First-principles data

r²SCAN run on vacant Zn site with added H near the interface between amorphous HfO2 and the amorphous InGaZn4O7 beneath it, z = 2.2 Å into amorphous InGaZn4O7, with z = 0 at interface 1 (remark: one site in one model; includes a wider rearrangement of the stack; the passivant doesn't stay bonded at the defect; its depth differs with its charge; not checked against measurements) finished: E_bind (> 0 if bound) relative to interstitial H 5.8 Å into amorphous InGaZn4O7, E_F at mid-gap (a-InGaZn4O7) = 0.84 eV, hydrogen binding energy with respect to interstitial H 5.8 Å into amorphous InGaZn4O7 (positive = bound), Fermi level at the conduction-band minimum of amorphous InGaZn4O7 = 0.84 eV